First-principles data

PdInF6 (P-1) was studied in r2SCAN, where its formation energy equals -2.06 eV/atom.
Within optB86b-vdW, Pd$_4$Ag$_2$ZnHg (P4/mmm, no. 123) is found to have a formation energy of -0.21 eV/atom.
Within HSE06, Mg4Sn3Se5Te2 (R3m) (remark: doubtful: it includes the strain energy of another functional's geometry) is found to have a formation energy of -0.83 eV/atom.
MgHg$_2$Se$_3$ (Cc, no. 9) was studied in r2SCAN, where its formation energy equals -0.64 eV/atom.
Y4NiGa3 (Imm2) was studied in r2SCAN, where its formation energy equals -0.65 eV/atom.
Cs$_4$Se$_2$TeS$_3$ (Cc, no. 9) (P1 order with 38% unlike pairs) was studied in PBEsol (remark: doubtful: a label or description may not fit the structure that was computed), where its formation energy equals -0.82 eV/atom.
Cs$_6$AgAuS$_2$ (P-6m2, no. 187) was studied in HSE06, where its formation energy equals -0.58 eV/atom.
Within PBEsol+D3, K$_2$PbAs$_2$ (Ibam, no. 72) (remark: doubtful: it includes the strain energy of another functional's geometry) is found to have a formation energy of -0.23 eV/atom.
Within SevenNet-l3i5 (machine-learned potential), Mg$_3$Ag$_2$P$_2$Se (P4/mmm, no. 123) is found to have a formation energy of -0.46 eV/atom.
Cs$_4$K$_2$SbP (P-6m2, no. 187) was studied in PBEsol, where its formation energy equals -0.31 eV/atom.
Within r2SCAN, CoNiP (P4/nmm, no. 129) is found to have a formation energy of -0.45 eV/atom.
ZnHg$_2$S$_3$ (Cc, no. 9) was studied in PBEsol, where its formation energy equals -0.38 eV/atom.